Calculated properties

PdV₆W (space group I4/mmm, no. 139) by r²SCAN+D3(BJ)-ATM => calculated band gap 0.00 eV
GaInN₂Ti₆ (space group P4/mmm, no. 123) by HSE06 hybrid DFT => calculated band gap 0.00 eV